First-principles data

- beryllium selenide (F4̄3m, #216), cleavage on the (100) plane, 5.17 Å × 5.17 Å simulation cell, separated along a stepped cut: HSE06 on r2SCAN geometries (remark: not checked against measurements; may depend on the slab's thickness) Griffith work of fracture after relaxation (both fracture surfaces together, lowest-energy structure identified by r2SCAN) 1.856 J/m²
- the reaction Mo((CH3)3CN)(N(CH3)2)* → Mo((CH3)3CN)* + N(CH3)2* on Mo/Si-terminated tetragonal MoSi2(110): harmonic transition-state theory on rev-vdW-DF2 (remark: this method missed its lab check on barriers) log10(kf/s⁻¹) at 200 °C -2.8, log10(kf/s⁻¹) at 300 °C -0.1, log10(kf/s⁻¹) at 400 °C 1.8, 300 °C reverse rate constant per site at unit coverages, log10(k/s⁻¹) 8.6
- o-Hf₀.₅Zr₀.₅O₂(100) on a-SiO₂, Hf atom (bonded to 5 O at 1.94 to 2.16 Å; 2.3 Å from the defect's centre; 1.1 Å into the orthorhombic Hf0.5Zr0.5O2 from the interface) at an O vacancy (charge 0; 0.6 Å into the amorphous SiO2 from the interface) in a stack: PBEsol ΔSCF on HSE06 geometries (remark: atoms' shifts narrowly missed their lab check; one small model of the interface; the alloy is an ordered stand-in; includes a wider rearrangement of the stack; the frozen core made Hf's shifts 21% too large in test molecules) ΔEB(Hf 4f) relative to the mean defect-free o-Hf₀.₅Zr₀.₅O₂ line 0.10 eV, initial-state part of the Hf 4f CLS referenced to the defect-free o-Hf₀.₅Zr₀.₅O₂ mean line -0.15 eV, final-state binding-energy shift ΔE_final of Hf 4f w.r.t. the interior average of defect-free o-phase Hf₀.₅Zr₀.₅O₂ 0.25 eV
- RP Ba₄Ti₃O₁₀, (001) film, 0% biaxial strain, Fmm2, axes of the ideal Ruddlesden-Popper cell with a ≤ b: PBEsol on r2SCAN+rVV10 geometries (remark: not checked against measurements) mean O Born charge Z* parallel to a -2.96 e, site-averaged b-axis Born effective charge of oxygen -2.96 e, average c-axis Born charge of oxygen -2.90 e
- EtCp–SiH₂ bond scission in adsorbed cyclo[C(CH₂CH₃)(SiH₂)CHCHCHCH] on Co/Si-terminated CoSi₂(110) (both fragments adsorbed): r2SCAN+rVV10//rev-vdW-DF2 (remark: the same calculation in rev-vdW-DF2 missed its lab check) activation energy from the adsorbed reactant 0.83 eV
- wurtzite gallium(III) nitride (P6₃mc, #186), substitutional B on the Ga site complexed with interstitial Ga, charge 0, spin 1/2, about Cs symmetry, nucleus: Ga with 3 N at 1.94 to 1.95 Å and 1 B at 2.00 Å, 2.99 Å from the atom with the most spin: hybrid DFT (HSE06) nuclear quadrupole coupling constant (NQCC) of gallium-69 -14.7 MHz, EFG asymmetry parameter η 0.34, site spin magnetisation (Voronoi-cell integration) 0.101 electrons, PAW-sphere s spin population of the atom 0.037 electrons, net p-electron spin within the atom's projector augmented-wave sphere 0.068 electrons, atomic d spin population ρd (PAW sphere) 0.008 electrons
- diamond-cubic Ge (Fd-3m), Al on Ge's site next to interstitial O, in its lowest form at each charge: hybrid DFT (HSE06) E_f(strained) − E_f(unstrained) for q = -1 at EF = E_VBM, hydrostatic ΔV/V0 = -1.5% 109 meV, E_f(strained) − E_f(unstrained) for q = -1 at EF = E_VBM, hydrostatic ΔV/V0 = +1.5% -109 meV, strain-induced change in formation energy of the defect in charge state -1 with the Fermi level at the valence band maximum, most favourable orientation, (001) biaxial strain of -2% 75 meV, strain-induced change in formation energy of the defect in charge state -1 with the Fermi level at the valence band maximum, most favourable orientation, (001) biaxial strain of +2% -372 meV, formation enthalpy change of the defect in charge state -1 with uniaxial loading along [110] to -1% strain, preferred orientation, Fermi energy at the valence-band edge -56 meV, formation enthalpy change of the defect in charge state -1 with uniaxial loading along [110] to +1% strain, preferred orientation, Fermi energy at the valence-band edge -125 meV
- aqueous hydrolysis of the Si-O bond joining Si(CH₂Cl)(CH₃)₂ and OSiH₃ in a silylated-oxide or low-k-film cluster model, with water as the only reagent, associative route in pure H₂O, 3 explicit waters in addition to the reactants: ωB97M-V/C-PCM//B3LYP-D4 (remark: this method missed its lab check) ΔG of the reactant complex vs. separated reactants (25 °C) 27.8 kJ mol⁻¹, G(TS1) − G(separated reactants) for Si–O formation at 25 °C 128.8 kJ mol⁻¹, Gibbs free energy of the first intermediate (adduct) relative to the separated reactants at 25 °C 127.0 kJ mol⁻¹, Gibbs free energy of the second intermediate (adduct) relative to the separated reactants at 25 °C 141.1 kJ mol⁻¹, ΔG of TS3 vs. separated reactants (Si-O bond breaking, 2 H transfers, 25 °C) 142.0 kJ mol⁻¹, Gibbs free energy of the product complex relative to the separated reactants at 25 °C 33.4 kJ mol⁻¹
- NaCl (Fm-3m), in shear on (110) along [1-10], other stresses relaxed: DFT (r2SCAN) (remark: past the first instability in r2SCAN) minimum eigenvalue of the acoustic tensor at 14.9% shear strain 7.2 GPa, minimum eigenvalue of the acoustic tensor at 15.8% shear strain 6.9 GPa, minimum eigenvalue of the acoustic tensor at 18.4% shear strain 4.8 GPa
- wurtzite aluminum nitride, substitutional S on the N site complexed with substitutional Zn on the Al site, charge +1, spin 1/2, about Cs symmetry, nucleus: Zn with 3 N at 1.91 to 2.14 Å and 1 S at 2.23 Å, part of the defect, 2.14 Å from the atom with the most spin: PBEsol on HSE06 geometries (remark: the isotropic part lacks core polarization) ⁶⁷Zn Fermi contact parameter a -20.0 MHz, axial hyperfine parameter b(⁶⁷Zn) (where A∥ = a + 2b) 7.59 MHz
- amorphous phase of In-Ga-Zn-O with 3:1:1 cation stoichiometry, O atom (bonded to 3 In and 1 Ga; to 2 In and 1 Ga without the defect; 3.12 Å from the defect) at an O vacancy with one H 2.9 Å away (charge -1; as H on metal; the missing O was bonded to 2 In, 1 Ga and 1 Zn; the metals nearest to the vacant site are Ga at 1.4 Å, In at 2.0 Å, In at 2.2 Å, Zn at 2.4 Å and Ga at 3.2 Å): LAK on r2SCAN geometries (remark: such values missed their lab check; a learned potential made the glass; the structure isn't a minimum in HSE06; it may ionize in a larger cell; metals trap two of the electrons, and in HSE06 such forms are almost never as stable as charge +1) C_Q (e²qQ/h) of ¹⁷O 2.95 MHz
- clean silver (111) surface, ordered monolayer of the sulfonic acid C10H5F17O3S (R-SO3H → RSO3* + ½ H2, R = 1H,1H,2H,2H-perfluorodecyl): optB88-vdW on rev-vdW-DF2 geometries (remark: not checked against measurements; a small difference, which magnifies errors) reaction energy per additional molecule as coverage goes from 2.32 to 2.78 nm⁻² (negative if favourable) -2.8 eV, reaction energy per additional molecule as coverage goes from 2.78 to 3.47 nm⁻² (negative if favourable) -2.7 eV
- Sb2Te3 (R-3m), tetradymite structure, in shear on (0001) along [2-1-10], other stresses relaxed: optB88-vdW (remark: the same calculation in r2SCAN+rVV10 missed its lab check) theoretical shear strength at the first true-stress peak 0.63 GPa
- hafnium mononitride (Fm3̄m, #225), Fe diffusion by exchange with a vacancy, substitutional on the Hf site, paired with V_Hf: DFT (r2SCAN) (remark: this method missed its lab check) Ea for diffusion at constant cv 3.20 eV
- molybdenum (Im3̄m, #229), cleavage through a sheet of Nb on Mo sites in the (100) plane, niobium sheet concentration 2.52/nm², equivalent to 1 in every 4 primitive planar cells, neutral supercell, split at an interlayer distance of 1.58 Å: r2SCAN+rVV10 on r2SCAN geometries (remark: not checked against measurements; may be of another magnetic state; r2SCAN probably overstates the clean faces' magnetism) change in unrelaxed cleavage energy per Nb atom with respect to the pristine crystal -0.28 eV, maximum traction under rigid separation (estimated at the r2SCAN peak-traction opening) 43.9 GPa, peak traction change Δσ_max/σ_max,0 relative to the pure crystal (estimated at the r²SCAN peak opening) -1.6 %
- tantalum segregated at the Ru(0001)∥N-terminated wz-AlN(0001̄) coincidence interface, 1 solute per 0.76 nm², 4:3 surface unit cell match, twist angle 30°, AlN strain 0.5% and 0.5%: DFT (r2SCAN) (remark: this method missed its lab check; an idealized interface, with no sites tried inside the AlN; includes a transfer of charge that parted faces wouldn't have) Rice-Wang strengthening energy per solute atom (positive = strengthening, negative = embrittling), solute remaining on the AlN surface -1.31 eV, change in ideal work of separation per unit area on solute segregation, solute remaining on the AlN surface -0.28 J/m²
- gaseous GeCp2, name: bis(cyclopentadienyl)germanium: binary-encounter-Bethe (BEB) theory on Hartree-Fock orbitals with an ωB97M-V threshold (remark: this method missed its lab check) maximum total EI cross section 25.8 Å²
- zero-bias (short-circuit) capacitor with Pt(110) contacts on both sides of a P21/c ZrO₂(001) layer, single-domain abrupt model, 8 cation planes, clamped to the polar phase's lattice, twofold axis a along the polar phase's long axis, fcc Pt strained to the film: r2SCAN+rVV10 (remark: not checked against measurements; the electrode is strained by up to 5.3%; an electrode reconstructed) out-of-plane zero-field polarization of the structure at the film center, relative to cubic fluorite 0.7 μC/cm2, electric flux density at the center of the film 1.2 μC/cm2, out-of-plane strain at the film centre with respect to bulk constrained to the same in-plane lattice 0.5 %
- the aqueous cleavage of the Si-N bond of Si(NH2)3-NH2 (a cluster model of silicon nitride) by OH⁻, 2 further explicit waters, etchant at 1 mol/L, associative path: LC-ωPBE-D3(BJ)/SMD//B3LYP-D4 (remark: this method missed its lab check; ωB97M-V's Si-N barriers are far below those from measured etch rates) Gibbs energy of activation at 25 °C taken as the largest increase from the reactants or any preceding minimum 79.0 kJ mol⁻¹, decadic logarithm of the Eyring–Polanyi rate per bond in s⁻¹ at 25 °C with etchant at 1 mol dm⁻³ -1.1
- isolated neutral Lu–Lu atom pair, lowest electronic state identified: scalar-relativistic r2SCAN energy spacing of the two most stable electronic configurations identified at an interatomic distance of 2.6 Å 0.19 eV
- one In atom on free-standing monolayer h-BN with a single B vacancy, at 2% biaxial tension: rev-vdW-DF2 on r2SCAN+rVV10 geometries (remark: the same calculation in r2SCAN+rVV10 missed its lab check) most favorable site energy, adatom on the perfect sheet as reference -5.53 eV, energy difference between the penetration transition state and an adatom on the pristine sheet, positive if the transition state is higher -4.69 eV
- hydroxylated monoclinic ZrO2(-111), with 4.5 bridging OH per nm², Hf atom (in C16H41HfN4; bonded to 4 N, and to O of the surface) of reacted Hf(NEt2)4 (turned into C16H41HfN4 (with H from the slab, on O)), coverage 0.56 per nm²: PBEsol ΔSCF on r2SCAN+rVV10 geometries (remark: not checked against measurements; other products may be lower; less sure for a transition metal in a compound) core-level Hf 4f7/2 binding-energy shift (relative to Hf bonded to 4 N in gaseous Hf(NEt2)4) -0.05 eV
- acid–base equilibrium [Cr(HSO₄)(H₂O)₅]²⁺ ⇌ H⁺ + [Cr(SO₄)(H₂O)₅]⁺ in aqueous medium, ligand, in any protonation state: sulfate: PBE0-D3(BJ)/SMD//B3LYP-D4 with no outer waters and a literature proton hydration energy (remark: the same calculation in ωB97M-V/SMD missed its lab check; the method's mean absolute error on like measurements is 4.1 log units) dissociation constant (pKa, 25 °C) -9.2
- gas-phase dissociative ionization e⁻ + Mg(SiMe3)Cl → MgCl + SiMe3⁺ + 2 e⁻: B2GP-PLYP-D3(BJ)//ωB97X-D3(BJ) (remark: not checked against measurements) reaction threshold energy from thermochemistry at 0 K 8.54 eV
- Zn-O bond cleavage in Zn(OH)(H₂O)₂-OZn(OH)(H₂O)₂ (a cluster model for In, Ga, Zn or Sn oxides such as IGZO or ITO) by aqueous H₂SO₄, reactants plus 3 explicit H2O, preformed etchant complex conc. 1 M, incoming group attaches to the metal first: ωB97M-V/SMD//B3LYP-D4 (remark: this method missed its lab check; includes the metal's uptake of water; the metal may hold too few waters; forms with a further bridge, which can be much lower, were left out) electronic energy ΔE of the second TS (rupture of the Zn–O bond) measured from the separated reactants -173.7 kJ mol⁻¹
- diamond cubic silicon (Fd3̄m, #227), substitutional S atom complexed with a substitutional Se atom, charge +1, spin 1/2, about C3v symmetry, nucleus: Si with 4 Si at 2.35 to 2.36 Å, 4.62 Å from the atom with the most spin, mean of 3 alike: DD-PBE0 on HSE06 geometries (remark: probably depends on the cell's size; sensitive to the k-mesh; the isotropic part lacks core polarization) ²⁹Si Fermi contact term -12.8 MHz, ²⁹Si anisotropic hyperfine parameter b (with A∥ = a + 2b) -0.36 MHz
- a single Mo adatom on Ta(110) with Ge in a quarter of its top layer: DFT-PBEsol (remark: not checked against measurements; the adatom is metastable, as it's lower once it enters or rearranges the surface; it may sink or react before it hops; the clean slab's structure differs between functionals; the added element's arrangement is assumed) activation energy for adatom exchange with a surface atom 0.611 eV
- 4H-silicon carbide, substitutional F on the C site complexed with a C-site vacancy, C(k) and C(k) sites, total magnetization 1 μ_B (q = +2) and 0 μ_B (q = +1), metastable structure at q = +1: DD-r2SCAN + one-dimensional multiphonon theory with HSE06 coupling (remark: from an extrapolated curve; other routes probably dominate; such values missed their lab check badly, and real capture can be far faster) direct MPE electron capture cross section at 300 K (initial charge +2) 3.8e-21 cm²
- gaseous GeBr3, name: tribromogermyl radical: G0W0@ωB97X-D3(BJ)//ωB97X-D3(BJ) (remark: not checked against measurements) negative of the energy of occupied level 13 relative to vacuum, counted from the highest, degenerate levels grouped 25.0 eV
- Zr(CH2)(CH3)Cp2 adsorbed on Al-terminated D023-ZrAl3(110): rev-vdW-DF2 net atoms-in-molecules (AIM) charge of the adsorbate -0.93 e, adsorption-induced work function shift Δφ for a surface area of 2.45 nm² per adsorbate -0.49 eV, wavenumber of the stiffest harmonic adsorbate mode 3156 cm^-1
- β-Si3N4(0001) with 6.0 Si-H and 6.0 NH per nm², etch step (*N)2(*NH)SiH + HF(g) → (*N)(*NH)SiHF + *NH (HF breaking the Si-N back bond (to *N)), 1.50 nm² cell: r2SCAN+rVV10 highest occupied level of the slab relative to the vacuum level before reaction -5.15 eV, E_LUMO − E_vac of the slab before reaction -0.64 eV, outward supercell dipole with surface-bound products minus that of the starting surface -0.03 e Å
- gaseous SnFI2, name: fluorodiiodotin: binary-encounter-Bethe (BEB) theory on G0W0 levels//ωB97X-D3(BJ) (remark: not checked against measurements) position of the maximum in the electron ionisation cross-section 59 eV